LaO2 in Immm, Ti substitutional on La (Ti_La), 1 in 10 by HSE06 hybrid DFT -> calculated E_LUMO − E_HOMO 2.422 eV, net spin magnetic moment per cell 1 μB, highest spin moment of any atom 0.735 μB
RuTa2 in I4/mmm, (001) slab, 9.7 Å film by DFT (PBEsol) -> surface energy 3.78 J/m2
GaB2P2Sb in P3m1, (11-20) slab, 5.4 Å film by DFT-LDA -> workfunction 5.21 eV
HfY2P3 in P-3m1 by HSE06 hybrid DFT -> N(E) within ~0.4 eV of E_F 0.204 states/eV per atom
TaSnSe2 in P63/mmc, (11-20) surface, 8.5 Å film by r²SCAN+SOC (remark: doubtful: it includes the strain energy of another functional's geometry) -> surface energy 0.83 J/m2
In6Sn in R-3, (11-20) surface, 14.0 Å film by DFT (PBEsol) -> surface energy 0.39 J/m2
VPd5 in Cmmm, (100) surface, 3.8 Å film by HSE06 hybrid DFT (remark: doubtful) -> workfunction 4.54 eV
trilithium tantalate in P2/c, neutral missing Li atom (v_Li) (site 4 of 6), 48-atom cell, from the pure elements by DFT (PBEsol) (remark: doubtful: the cell isn't fully relaxed) -> formation enthalpy 4.93 eV
NaSO4 in P-1, (001) surface, 5.8 Å film by HSE06 hybrid DFT -> surface energy 0.21 J/m2
GaCd2AgSe4 in I-42m, As substitutional on Se (As_Se), 1 in 16 by CAM-B3LYP (remark: doubtful) -> calculated largest energy gap near the Fermi level 3.032 eV; vs measured: undoped GaCd2AgSe4 (phase not stated): band gap 1.74 eV (77 K, approximate value)
YTi2Al4 in I4/mmm, (100) surface, 6.8 Å film by r2SCAN meta-GGA -> ⟨d_NN⟩ 2.697 Å, separation of the film's two opposite outermost atomic planes 5.987 Å, minimum interatomic distance 2.615 Å
PtPdRb2O4 in Amm2, (010) slab, 12.1 Å film by DFT (PBEsol) -> calculated E_gap 0.00 eV
MnCaF6 in C2/m, (010) slab, 5.7 Å film by r2SCAN meta-GGA -> net spin moment 0.38 μB per atom
PbCO2Cl in C2/m, Te substituting for Cl, 1 in 8 by rVV10 (remark: doubtful: it includes the strain energy of another functional's geometry) -> substitutional energy 3.48 eV
D019 Ti3In in P63/mmc, Co substituting for Ti, 1 in 18 by MACE-MPA-0 (machine-learned potential) -> substitutional energy 0.38 eV
Ge3Si2C in I-4m2, (100) slab, 5.5 Å film, hydrogen-capped by r2SCAN meta-GGA -> z_max − z_min of the non-H nuclei in the slab 3.917 Å, shortest distance between non-H atoms 1.985 Å
barium silicide in P4332, Ge substitutional on Si (Ge_Si), 1 in 32 by DFT-LDA (remark: doubtful: it includes the strain energy of another functional's geometry) -> substitutional energy -0.14 eV
FeAu4, (101) film, about 8 Å thick ({551} on the underlying cubic axes), with Ag for the outermost Au by DFT (PBEsol) -> ⟨d_NN⟩ 2.679 Å, thickness between the outermost atoms 7.776 Å, distance from a substituted site to the nearest host atom in the film 2.698 Å
Ba2AuTe2F2 in P-4m2 by r2SCAN meta-GGA -> length of lattice vector a 4.629 Å, cell parameter along the c axis 8.733 Å
W3NbS6Se2 in Imm2 by r²SCAN+D3(BJ) -> length of lattice vector a 3.245 Å, unit cell dimension b 24.88 Å, cell parameter along the c axis 5.619 Å
SnSi5Ge6 in P2, As substitutional on Ge (As_Ge) (next to 3 Si and 1 Sn), 1 in 12 by LDA+SOC (remark: doubtful: it includes the strain energy of another functional's geometry) -> substitutional energy 0.39 eV
MoCu2Cl6 in R-3, ultrathin sheet, 2 layers by r²SCAN+D3(BJ) -> energy of cleavage 0.32 J/m2
InPdTi2 in P4/mmm by HSE12s -> N(E) within ~0.4 eV of E_F 0.900 states/eV per atom
Rh5V in Cmmm by SevenNet-l3i5 (machine-learned potential) -> compression modulus 255 GPa
In2Pt8P in P4/mmm, neutral In-on-Pt antisite (In_Pt) (site 3 of 3), 33-atom cell by mBEEF -> N(E) within ~0.4 eV of E_F 0.301 states/eV per atom
Ag6Ni12NbTi11 in Amm2 by rev-vdW-DF2 -> N(E) within ~0.4 eV of E_F 0.849 states/eV per atom
Zn3CuHf4 in P4/mmm, (110) slab, 6.8 Å film by DFT (PBEsol) -> workfunction 4.26 eV
ZnBa2O3 in C2/c, Cs substitutional on Ba (Cs_Ba) (site 1 of 2), 1 in 8 by r²SCAN+D3(BJ) -> calculated largest energy gap near the Fermi level 3.478 eV, calculated E_LUMO − E_HOMO 0.000 eV
GeSiC3 in Cm, Sn substitutional on C (Sn_C) (site 6 of 6), 1 in 18 by GFN1-xTB (tight binding) -> N(E) within ~0.4 eV of E_F 0.132 states/eV per atom
Ba2TeS4 in P21/m by HSE06 hybrid DFT -> calculated largest energy gap near the Fermi level 2.227 eV, calculated E_LUMO − E_HOMO 2.227 eV
MoHfBa2O6 in Fm-3m, neutral missing Hf atom (v_Hf), 40-atom cell by optB88-vdW -> N(E) within ~0.4 eV of E_F 0.192 states/eV per atom, spin polarisation of the electronic states near the Fermi level -0.72 %, net spin magnetic moment per cell 1.025 μB, highest spin moment of any atom 0.404 μB
Ni2Pd2TiZrHfAs4 in Pm, neutral missing Hf atom (v_Hf), 44-atom cell by optB88-vdW -> calculated E_LUMO − E_HOMO 0.000 eV